Simulation summary

ilmenite-type MnZnO3
functional: r2SCAN+U
formation energy: -1.82 eV/atom

LiAu5Si (P4/mmm)
functional: r2SCAN
formation energy: -0.21 eV/atom

orthorhombic PbBiCuTe3 (lead bismuth copper telluride) (No. 62)
functional: HSE06
formation energy: -0.26 eV/atom

tetragonal K2CaTe2 (potassium calcium telluride) (No. 142)
functional: r2SCAN+rVV10
formation energy: -1.41 eV/atom

V2O2ClF (I4/m)
functional: r2SCAN+U
formation energy: -2.43 eV/atom

monoclinic SrMgZn2O4 (strontium magnesium zinc oxide) (No. 8)
functional: r2SCAN
formation energy: -2.19 eV/atom

CaRh2Si2 (I4/mmm)
functional: PBEsol
formation energy: -1.02 eV/atom

orthorhombic InGeSiP (No. 31)
functional: r2SCAN+rVV10
formation energy: -0.14 eV/atom

Li13Cr3Mn2Si10HF10 (P4mm)
functional: r2SCAN
formation energy: -1.71 eV/atom

rhombohedral Cu5PdIrTe7 (copper palladium iridium telluride) (No. 160)
functional: r2SCAN+rVV10
formation energy: -0.07 eV/atom

tetragonal AlCuGeSiAs4 (No. 82)
functional: HSE06
formation energy: -0.23 eV/atom

monoclinic W5Si3Te3Se7S6 (No. 6)
functional: r2SCAN+rVV10
formation energy: -0.53 eV/atom

AgAl3As2Te2 (P-4m2)
functional: r2SCAN+rVV10
formation energy: -0.47 eV/atom

orthorhombic Ho-Pd-Ga compound HoPdGa (No. 62)
functional: r2SCAN
formation energy: -0.96 eV/atom

monoclinic RuO2H (No. 4)
functional: r2SCAN
formation energy: -1.00 eV/atom

rhombohedral Th-Pt-In-Sn compound ThPt15In2Sn2 (No. 166)
functional: r2SCAN
formation energy: -0.55 eV/atom

BaPr2Te2F4 (I4/mmm)
functional: r2SCAN
formation energy: -3.31 eV/atom

tetragonal Ba3Si4C2 (No. 140)
functional: r2SCAN+rVV10
formation energy: -0.33 eV/atom

orthorhombic Pd-Ag-Au compound Pd5Ag3Au4 (No. 25)
functional: r2SCAN
formation energy: -0.12 eV/atom

Ga2GeTe (P-4m2)
functional: r2SCAN+rVV10
formation energy: -0.21 eV/atom

rhombohedral Sn4As (tin arsenide) (No. 166)
functional: r2SCAN
formation energy: 0.08 eV/atom

hexagonal Ni3GaAlGe (nickel gallium aluminum germanide) (No. 187)
functional: PBEsol
formation energy: -0.44 eV/atom

Sr4Cu2O7 (C2/m)
functional: r2SCAN+U
formation energy: -2.19 eV/atom

KNaAl2Bi2Sb6 (Pmn21)
functional: r2SCAN+rVV10
formation energy: -0.26 eV/atom